Calculated properties

At the DFT (r2SCAN) level, an O atom (bonded to 2 In, 1 Ga and 1 Zn; 3.89 Å from the defect) at interstitial H (charge -1; as a hydroxyl; nearest metals Ga at 2.5 Å, Zn at 2.7 Å, In at 3.0 Å, In at 3.2 Å and Zn at 3.6 Å) in amorphous InGaZnO<sub>4</sub> (a-InGaZnO<sub>4</sub>) (remark: not checked against measurements; a learned potential made the glass; metals trap two of the electrons, and in HSE06 such forms are almost never as stable as charge +1; includes a lasting rearrangement of the glass; without the cell's charged background, about 0.2 eV higher per unit of positive charge; with the core hole its sign may differ) shows an initial-state O 1s binding energy relative to the average for oxygen in the defect-free film of 0.13 eV and an O 1s binding energy shift in the initial-state approximation, relative to the same atom without the defect of -0.16 eV.